First-principles data

Task: estimate the PBEsol result for NbFe2B4 (Immm).
Answer: magnetic moment 0.28 μB/atom

Task: estimate the HSE06 result for VW$_{2}$O$_{6}$ (P4$_{2}$/mnm, tetragonal).
Answer: magnetic moment 0.33 μB/atom